low-density non-crystalline InGaZnO4 (mass density 5.24 g/cm³), Zn atom (bonded to 3 O; to 4 O without the defect; 3.83 Å from the defect) at an O vacancy (charge 0; the missing O was bonded to 1 In and 2 Zn; nearest metals Zn at 1.6 Å, In at 1.8 Å, Zn at 2.1 Å, Zn at 3.8 Å and In at 4.0 Å)
functional: r2SCAN meta-GGA
remark: such values missed their lab check; a learned potential made the glass
C_Q(⁶⁷Zn): 54.6 MHz
EFG asymmetry parameter η: 0.27